With HSE06 hybrid DFT, we obtain for a V_O–H pair near the orthorhombic Hf0.5Zr0.5O2(100)/amorphous Al2O3 heterointerface (0.7 Å into the amorphous Al2O3 from interface 1) (remark: one site in one model; not checked against measurements) a binding energy (positive if bound) relative to interstitial H 5.4 Å into the amorphous Al2O3 (Fermi level at the CBM of orthorhombic Hf0.5Zr0.5O2) of 0.29 eV.